DFT results

[DFT (PBEsol)] Cr1 Hf1 N3 Zr1 in P3m1, #156, at the lattice parameters of CrTiHfN₃: mean nearest-neighbor separation = 2.103 angstrom, ⟨d⟩ from the Zr site to its 6 NNs = 2.208 angstrom
[DFT (PBE)] KRbCo2F6 in Fm-3m: calculated density = 4.196 g/cm^3, mean nearest-neighbor separation = 2.237 angstrom, length of lattice vector a = 8.263 angstrom, ⟨d⟩ from the Co site to its 6 NNs = 2.066 angstrom
[DFT (PBEsol)] Cu1 Mg1 P1 in Pnma, #62, biaxially strained by -1% in the (100) plane: frequency of the lowest Γ-point optical mode (negative values denote imaginary frequencies) = 82.33 cm-1
[HSE03] Br6 Mg2 Sn1, 2D sheet: electron affinity χ = 3.1 eV
[DFT (PBEsol)] ordered Hf₀.₅Ti₀.₅N in P4/mmm, #123: density of states within about 0.2 eV of the Fermi energy = 0.392 states/eV per atom, Fermi-surface average of v_F = 7.679 10⁵ m/s, G_Hill = 184.2 GPa, Young's modulus E in the Hill approximation = 456.1 GPa, C11 = 531.1 GPa, C12 = 227.6 GPa
[DFT (PBEsol)] Cu1 Mg1 in Pm3̄m, #221, +2.25% shear deformation between [001] and [110] (remark: without LO-TO splitting): highest phonon wavenumber at q = 0 (without LO–TO splitting) = 255 cm-1
[hybrid DFT (HSE06)] Ge1 S1 Se1, 2D sheet, strained -1.5% along both in-plane axes (remark: doubtful: the k-mesh, or the interpolation on it, may be too coarse): electron affinity χ = 5.5 eV
[DFT (PBE)] Al3 As1 P1 Sb1 in Imm2, #44: mean atomic volume = 25 A^3/atom
[HSE06@PBE] Al2 Ga1 P3 in Cc, #9: calculated band gap = 2.4 eV
[DFT (PBE)] Ti2MoAlC2 in P63mc, at 7.5 GPa: mean atomic volume = 12 A^3/atom
[DFT (r2SCAN)] germanium carbide in P3m1, #156, (0001) in-plane biaxial strain of -4.5%, no out-of-plane cell relaxation: ε_s = 10
[LDA (VWN)] Ge1 Si1 Ta1 Ti1 in Pmmm, #47: density of states within about 0.2 eV of the Fermi energy = 0.499 states/eV per atom